DFT results

crystal & symmetry & case & method & result & observed \\
\hline
InPO$_4$ & I4$_1$/amd & silicon atom occupying an indium lattice site, 1 out of 8 & r2SCAN+rVV10 & calculated width of the largest electronic gap close to E$_F$ 3.498 eV; calculated gap between the highest occupied and lowest unoccupied levels 0.000 eV & undoped InPO4 (orthorhombic, Cmcm): band gap 4.5 eV \\
(001)-oriented TiV$_3$ surface & Cmcm & 4.2 Å thick film & vdW-DF-C09 & work function φ 3.20 eV & - \\
SrCuBi & R3m & - & SOGGA & electronic DOS in a window of about ±0.2 eV centered on the Fermi energy 0.185 states/eV per atom & - \\
TaSe$_2$ & P$\bar{6}$m2 & ruthenium atom occupying a tantalum lattice site (site 1 of 3), 1 out of 16 & r2SCAN+D3(BJ) & mean dopant–neighbour distance over the 6 closest atoms 2.539 Å & - \\